Task: estimate the r²SCAN+rVV10 result for MgCdSb4SiBr8 (space group Cm, monoclinic) (remark: with spin-orbit coupling).
Answer: energy relative to the most stable decomposition products 41 meV/atom

Q: What does HSE06 give for In3Mo2Te4Se3 (space group P-6, hexagonal)?
A: The computed band gap is 1.15 eV.

Q: What does r2SCAN give for HfCu2As2 (space group P-3m1, trigonal)?
A: The volume per atom is 16.9 Å³ per atom.

Q: What does r2SCAN give for the (011) surface of Ta4ReN3 (space group Amm2)?
A: The γ_surf is 2.94 J m-2.

Q: What does r²SCAN+rVV10 give for NdAsSe (space group Pnma, orthorhombic)?
A: The mean specific surface energy of the Wulff polyhedron is 0.79 J m-2, the fractional area of the dominant set of symmetry-equivalent faces on the Wulff polyhedron is 50 %, the degree of flatness of the equilibrium particle shape is 1.53, the particle elongation (Gibbs–Wulff construction) is 1.01, the equilibrium crystal shape (ECS) sphericity Ψ is 0.87 and the energy of formation for a particle 5 nanometres in size is -1.557 eV/atom.

Task: estimate the r2SCAN result for HfB2O5 (space group C2/c, monoclinic).
Answer: density ρ 5.59 g cm⁻³, energy relative to the most stable decomposition products 25 meV/atom and cohesive energy per atom 7.13 eV/atom

Task: estimate the r²SCAN+U result for MnUO4 (space group Imma, orthorhombic).
Answer: bulk modulus K 91 GPa

Task: estimate the r2SCAN result for the (210) surface of Ag7AuP8N16 (space group P-4, tetragonal) (remark: may be polar).
Answer: γ_surf 1.59 J m-2

Q: What does r²SCAN+U give for Ba16Cu7ThHfTe7O48 (space group P4/mmm, tetragonal)?
A: The volume per atom is 14.0 Å³ per atom.

Q: What does r2SCAN give for Ba2NbVRe2O14 (space group R3)?
A: The G is 24 GPa and the elastic modulus (E) is 65 GPa.

Task: estimate the r2SCAN result for the (012) surface of ordered Ba0.25Ca0.75O2 (space group P2/c, monoclinic).
Answer: γ_surf 0.60 J m-2

Q: What does r²SCAN+U+rVV10 give for Co2TaSbO6 (space group R3)?
A: The largest atomic magnetic moment is 2.62 μ_B, the μ_0M_s is 0.00 T and the energy of the lowest non-ferromagnetic order relative to the ferromagnetic state is -2 meV per magnetic atom.

Q: What does r2SCAN give for the (001) surface of Ca4LaPd3 (space group I4/mcm, tetragonal)?
A: The electron work function is 3.01 eV.

Task: estimate the r2SCAN result for KBaScWO6 (space group F-43m).
Answer: volume per atom 13.3 Å³ per atom

Task: estimate the PBE0 result for Tl3PaF8 (space group Pm-3m, cubic).
Answer: formation energy from the elements -2.98 eV/atom

Q: What does HSE06, as a correction to r²SCAN give for the (102) surface of Hf2ZrO6 (space group P42/nmc) (against: GaN) (remark: about 0.6 eV more on a face of like energy)?
A: The ionisation potential at the HSE06 level is 7.61 eV and the electron affinity χ calculated with HSE06 is 1.57 eV.

Q: What does HSE06 give for La6Be3Sc4Si3O24 (space group I-43d, cubic)?
A: The computed band gap is 4.59 eV.

Q: What does r2SCAN give for Ba4Cu3Te3 (space group P-3m1, trigonal)?
A: The computed band gap is 0.00 eV.

Q: What does HSE06 give for β-HgB4O7?
A: The computed band gap is 3.55 eV.

Q: What does r²SCAN+U give for HgMnTeO6 (space group P312, trigonal)?
A: The bulk modulus K is 129 GPa.

Q: What does HSE06 give for RbKSn2O3 (space group R-3m)?
A: The net magnetic moment μ is 0.00 μ_B/atom.

Task: estimate the r²SCAN+rVV10 result for the (201) surface of AgCuAuTaTe4 (space group P-42m) (remark: may be polar).
Answer: γ_surf 0.56 J m-2

Task: estimate the r2SCAN result for ScReRu2Si4 (space group P-1, triclinic).
Answer: density ρ 7.79 g cm⁻³, energy relative to the most stable decomposition products 104 meV/atom and cohesive energy per atom 5.98 eV/atom

Task: estimate the PBEsol result for CaYNi4 (space group F-43m) (compare: mixture).
Answer: DFT energy gap at the PBEsol level 0.00 eV